DFT results

Calculations on As2PbSe2Te2 (R-3m, rhombohedral) with r2SCAN+rVV10 (remark: without LO-TO splitting) yield a highest zone-center phonon of 214 cm⁻¹. With r2SCAN+SOC, we obtain for HfZr2Nb2N5 (R3m) (at 16 GPa) a calculated band gap of 0.00 eV. With rev-vdW-DF2, we obtain for lithium indium telluride (R3m, rhombohedral) a lowest optical phonon at the zone centre (negative if imaginary) of 27.24 cm⁻¹. Calculations on V4MnB2Ge (I4/mcm) with PBE yield a magnetic moment of 0.00 μB per atom. Calculations on HfZrTiN3 (P-6m2) (+1% biaxial strain in the (0001) plane) with PBE yield a strain normal to the (0001) plane of -0.372 %. With PBEsol, we obtain for the yttrium scandium aluminum oxide YScAl2O6 (P21/c, monoclinic) (under an applied pressure of 2.5 GPa) a hole mass (harmonic mean over directions) of 1.142 m_e. With PBE, we obtain for Bi2FeAlO6 (R-3) (remark: doubtful) a hole mass (harmonic mean over directions) of 4.445 m_e. Calculations on ScInN2 (R-3m) with AM05 yield an electron effective mass of 0.69 electron masses. With PBE, we obtain for BaSrTi2O6 (Fm-3m) (+0.75% biaxial strain in the (001) plane) a volume of 12.8 Å³ per atom. With PBEsol, we obtain for ordered Cd0.5Zn0.5Te (P3m1, trigonal) (remark: without LO-TO splitting) a highest zone-center phonon of 175 cm⁻¹. When CoS2 (Pa-3) is measured, the ordered moment is 0.882 μB (pyrite type, single crystal, for Co, 20 K, unpolarised neutron diffraction). Calculations on cobalt disulfide (Pa-3, cubic) with PW91 yield a density of states within about 0.4 eV of the Fermi level of 0.527 states/eV per atom, a spin polarisation near the Fermi level of 33.73 % and a largest spin moment on one atom of 0.771 μB. With LAK, we obtain for the lanthanum palladium boride LaPd3B (Pm-3m, cubic) (under an applied pressure of 4 GPa) a density of states within about 0.2 eV of the Fermi level of 0.816 states/eV per atom. With MACE-MPA-0 (machine-learned potential), we obtain for TaAs (I41md) a bulk modulus of 200 GPa. Calculations on GaAlB2N4 (P3m1) (at 8 GPa) with rev-vdW-DF2 yield a volume of 7.8 Å³ per atom. Calculations on ZnAl intermetallic (R-3m, rhombohedral) (+1% equibiaxial strain in (0001)) with PBE+D3 yield a volume of 15.4 Å³ per atom. Calculations on AsB6N3P2 (Cm, monoclinic) (+3% equibiaxial strain in (001)) with PBEsol yield a density of states within about 0.4 eV of the Fermi level of 0.037 states/eV per atom, an energy relative to the unstrained cell of 27.53 meV/atom and a mean in-plane stress, positive in tension of 15.58 GPa. Calculations on the calcium yttrium chromium oxide CaY2CrO6 (R-3, rhombohedral) (-3% equibiaxial strain in (0001)) with r2SCAN (remark: doubtful: the cells may be in different spin or electronic states, so their differences needn't come from the stated change) yield a largest spin moment on one atom of 1.965 μB. With LDA, we obtain for Zn2SeTe (P-4m2) a lowest optical phonon at the zone centre (negative if imaginary) of 55.40 cm⁻¹. Calculations on a two-dimensional crystal of SeTeW with HSE06 (remark: doubtful) yield an ionization energy of 4.93 eV. Calculations on AsSbSe3 (R3m) with LDA yield a volume of 23.6 Å³ per atom. Calculations on Ge3TiO8 (P-43m) with PBEsol yield a density of 5.913 g/cm³, a mean distance to the nearest neighbour of 1.930 Å, a lattice constant a of 4.800 Å and a mean distance from the Ge site to its 8 nearest neighbours of 2.081 Å. Calculations on MgZn2O3 (Cm) (+3.6% biaxial strain in the (100) plane, other dimensions held) with rigid-ion Morse (force field) yield an energy relative to the unstrained cell of 27.35 meV/atom and a mean in-plane stress, positive in tension of 9.499 GPa. Calculations on calcium magnesium oxide (R-3m, rhombohedral) with SevenNet-0 (machine-learned potential) yield a volume of 11.9 Å³ per atom. With vdW-DF2, we obtain for carbon dioxide (P3121, trigonal) a calculated smallest direct gap of 6.317 eV.